Formula & Symmetry & Case & Functional & Remark & Top optical phonon [cm⁻¹] \\
\hline
monoclinic Ba$_2$H$_7$Mn & Cm & - & PET-OMat-S+D3(BJ) (machine-learned potential) & without LO-TO splitting & 1909 \\
trigonal Ba$_2$F$_6$Zn & P$\bar{3}$m1 & - & DFT (PBEsol) & without LO-TO splitting & 445 \\
brownmillerite Sr2In2O5 & Ima2 & +0.8% uniaxial strain along [100] & r2SCAN meta-GGA & without LO-TO splitting & 694 \\
rhombohedral Al$_3$As$_2$In$_2$P$_3$ & R3m & - & r2SCAN meta-GGA & without LO-TO splitting & 448 \\